Compound	System	Method	Remark	As 3d5/2 core ionization energy (relative to the vacuum level of the surface with no adsorbate, calibrated using one experimental peak) [eV]
bare In0.5Ga0.5As (110) substrate	surface As atom (bonded to 2 Ga and In, and to Mo of the adsorbate; 0.4 Å below the adsorbate-free surface's top heavy atom) beside intact adsorbed MoO2Cl2, 0.69 nm⁻² coverage	r2SCAN ΔSCF on r2SCAN+rVV10 geometries	its lab check passed, but had no case like this; the alloy is an ordered stand-in; its calibration, in a metal, may not carry over	45.87